1. AlN, H–C defect pair (Hᵢ–C(N)), charge +1, spin 1/2, about Cs symmetry, nucleus: Al with 3 N at 1.83 to 1.88 Å, 1 H at 1.97 Å and 1 C at 2.03 Å, 2.03 Å from the atom with the most spin, mean of 2 alike: PBEsol on HSE06 geometries (remark: the isotropic part lacks core polarization) ²⁷Al isotropic hyperfine coupling constant -12.6 MHz, axial hyperfine coupling constant b of ²⁷Al with A∥ = a + 2b 2.58 MHz
2. α-Al2O3 [R-3c], Ge on Al's site next to a vacancy of O, charge -2, spin 1/2, about C1 symmetry, nucleus: Al with 5 O at 1.87 to 2.05 Å, 2.34 Å from the atom with the most spin: PBEsol on HSE06 geometries (remark: the isotropic part lacks core polarization) ²⁷Al isotropic hyperfine coupling constant 44.6 MHz, axial hyperfine coupling constant b of ²⁷Al with A∥ = a + 2b 3.88 MHz
3. beta-Si₃N₄ [P6₃/m], Al-for-Si substitution, charge 0, spin 1/2, about Cs symmetry, nucleus: Al with 4 N at 1.81 to 1.91 Å, part of the defect, 1.91 Å from the atom with the most spin: r2SCAN on HSE06 geometries (remark: the isotropic part lacks core polarization) ²⁷Al isotropic hyperfine coupling constant -18.1 MHz, axial hyperfine coupling constant b of ²⁷Al with A∥ = a + 2b 0.33 MHz
4. m-HfO₂, F–Al defect pair (Fᵢ–Al(Hf)), charge -1, spin 1/2, about C1 symmetry, nucleus: Al with 5 O at 1.83 to 2.13 Å, part of the defect, 3.58 Å from the atom with the most spin: HSE06 (remark: this charge is never the stable one; the isotropic part lacks core polarization) ²⁷Al isotropic hyperfine coupling constant -0.17 MHz, axial hyperfine coupling constant b of ²⁷Al with A∥ = a + 2b 0.32 MHz
5. 4H-SiC [P6₃mc], vacancy–Al defect pair (v(C)–Al(Si)), 4H polytype, charge -2, spin 1/2, on the hexagonal site of Si and the quasi-cubic site of C, about Cs symmetry, nucleus: Al with 3 C at 2.05 to 2.11 Å and 1 Si at 2.64 Å, part of the defect, 2.74 Å from the atom with the most spin: HSE06 (remark: the isotropic part lacks core polarization) ²⁷Al isotropic hyperfine coupling constant -20.8 MHz, axial hyperfine coupling constant b of ²⁷Al with A∥ = a + 2b 4.54 MHz